First-principles data

We ran r2SCAN molecular dynamics on one impact of a neutral 50 eV Ar atom on rearranged form of amorphous SiO2 with F (incident along the normal, on a line that passes 0.56 Å from F 1.4 Å below the top and 0.92 Å from Si 2.3 Å below the top, slab at 0 K, depths below the host's highest atom, negative above it) (remark: the slab is thin for this impact; one trajectory, not a mean; a learned potential made the glass) and found that its projectile depth at 0.8 fs is -1.81 Å, its projectile depth at 5 fs is -1.16 Å, its projectile depth at 9.2 fs is -0.52 Å, its projectile depth at 13.7 fs is 0.13 Å, its projectile depth at 15.7 fs is 0.38 Å and its projectile depth at 19.9 fs is 0.77 Å.